First-principles data

[r²SCAN+rVV10] CeCu4Al8 [I4/mmm]: calculated band gap = 0.00 eV
[DD-RSH-CAM with spin-orbit coupling] minium (Pb3O4): calculated band gap = 2.68 eV; vs experimental value: band gap 2.14 eV (red lead)
[HSE06 hybrid DFT] TlBiF4 [P21/m]: calculated band gap = 4.64 eV
[r²SCAN+D4] AlSiTe3 [P-31m]: calculated band gap = 1.44 eV
[r2SCAN meta-GGA] V3MoO6 [R32]: calculated band gap = 0.00 eV
[HSE06 hybrid DFT] zircon-type ScAsO4: calculated band gap = 6.02 eV
[HSE06+D3] PtS2 [R-3m]: calculated band gap = 1.45 eV; vs experimental value: PtS2 (P-3m1): band gap 0.95 eV (layer-type structure)
[HSE06 hybrid DFT] MgBe2Se3 [Cc]: calculated band gap = 3.56 eV
[r²SCANh] NaLi3Nb8O22 [P1]: calculated band gap = 4.11 eV
[r2SCAN meta-GGA] Gd3Pd2Tl3 [P-62m]: calculated band gap = 0.00 eV
[HSE06 hybrid DFT] Cu2GaTe3 [Cc]: calculated band gap = 0.00 eV
[HSE06 hybrid DFT] Cr16Ta15NbO88 [R3m]: calculated band gap = 3.15 eV
[HSE06 hybrid DFT] Al2MoO6 [P42/mnm]: calculated band gap = 2.34 eV
[r2SCAN meta-GGA] FeNb3Se6 [P6322]: calculated band gap = 0.00 eV
[r2SCAN meta-GGA] L21 ScCu2Al: calculated band gap = 0.00 eV
[r2SCAN meta-GGA] AlS [P63/mmc]: calculated band gap = 1.90 eV
[HSE06 hybrid DFT] Gd7Pt2Te2 [Imm2]: calculated band gap = 0.00 eV
[HSE06 hybrid DFT] Rb2TeO3 [C2/m]: calculated band gap = 4.84 eV
[TASK] K2Ti2O5 [C2/m]: calculated band gap = 4.30 eV
[HSE06+D3] Pd8GeSe15O40 [P1]: calculated band gap = 2.73 eV
[HSE06 hybrid DFT] ZnBeTe2 [I-42d]: calculated band gap = 2.77 eV
[DD-RSH-CAM with spin-orbit coupling] Mg2Sn2Sb3P [C2]: calculated band gap = 1.04 eV
[HSE06 with spin-orbit coupling] Bi3InTe6 [R3m]: calculated band gap = 0.00 eV
[DFT (PBEsol)] ZrNiGe2 [P4/nmm]: calculated band gap = 0.00 eV